Crystal & Symmetry & System & Functional & Result \\
\hline
sodium tungsten oxide (NaW2O6) & #225 & - & r²SCAN & shear modulus 130.4 GPa; Young's modulus E 333 GPa \\
copper iron sulfide (Cu4FeS5) & #44 & - & PBE & largest site-resolved magnetic moment 2.73 Bohr magnetons; saturation magnetic polarisation Js 0.00 T; absolute spin polarisation at the Fermi level 0.0 %; energy gain of the FM state over the most stable alternative spin configuration -112 meV per magnetic atom \\
NaOsGe4 & I4/mcm & no spin & r²SCAN & average volume per atom 20 Å³/atom \\
spinel-type Fe2AlO4 & - & - & r2SCAN+U & average volume per atom 10 Å³/atom \\